DFT results

Within MACE-MPA-0 (machine-learned potential), dhcp Pd [P63/mmc] (+1.6% uniaxial strain along [11-20], other dimensions held) (remark: without LO-TO splitting) is found to have a highest zone-center phonon frequency of 194 cm-1. rhombohedral BaMgPd2 [R-3m] was studied in HSE06, where its elastic constant C13 equals 22.51 GPa, its elastic constant C33 equals 70.46 GPa, its elastic constant C44 equals 14.44 GPa, its Poisson's ratio (Hill average) equals 0.292, its longitudinal speed of sound in a polycrystal equals 3.324 km/s and its transverse speed of sound in a polycrystal equals 1.801 km/s. MgIn8 [I4/mmm] was studied in LDA, where its formation energy equals -0.02 eV/atom. LaLiOSe [P4/nmm] was studied in HSE06, where its calculated smallest direct gap equals 3.700 eV and its hole mass (harmonic mean over directions) equals 0.619 m_e.